Simulation summary

Formula & Space group & Theory & Remark & Mixing energy relative to Y4Te3S4 and Y4Te3Se4 in the C2/m structure [meV per atom] \\
\hline
S3SeTe3Y4 & C2 & DFT-LDA & doubtful: it includes the strain energy of another functional's geometry & 3.501 \\